Computed values

- CoCu₃Ni₄ (P4/mmm): r²SCAN ΔH_f 0.04 eV per atom
- Ge₂As₂Te₅ (P-3m1), +1.5% uniaxial deformation along [0001], cell otherwise fixed: r²SCAN+rVV10 mean NN distance 2.892 Å, minimum first-shell distance around As 2.832 Å, maximum distance from As to its first-shell neighbors 3.024 Å